Calculated properties

We ran HSE12 on W5Mo7 (space group C2/m) and found that its theoretical band gap is 0.00 eV.

When In_Sn in distrontium stannate (Sr2SnO4) (space group Pbam) (1/4 substitution) is calculated with PBEsol, the net spin magnetisation per cell is 1 μB and the largest atomic spin magnetic moment is 0.142 μB.

When Pb_Ge in CaPtGeSi2 (space group I4mm) (1/9 substitution) is calculated with vdW-DF3-opt2 (remark: doubtful: it includes the strain energy of another functional's geometry), the ΔE_sub is 1.24 eV.

We ran HSE06+D3(BJ) on Bi substituting for Se (site 2 of 5) in Ti2Sn3Se10 (space group P-1) (1 in 20) (remark: doubtful: it includes the strain energy of another functional's geometry) and found that its ΔE_sub is 1.02 eV.